α-cristobalite SiO2(101) with a single-silanol density of 4.9 nm⁻², band of the bend of CH bonded to two C and Zr (mixed with the C-C stretch of CH bonded to two C and Zr; the highest in wavenumber of 6 such; 2 modes per cell) at the reacting site after the step O-SiMe3* + ZrCp(NMe2)3 → O-Zr(C5H5)(NMe2)2* + SiMe3(NMe2) (earlier: SiMe3(NMe2) binds at O-H and loses NMe2 as HNMe2), 1.6 nm² supercell | r²SCAN+rVV10 (remark: the product may have lower forms) | relative contribution of the named vibration to the band 53 %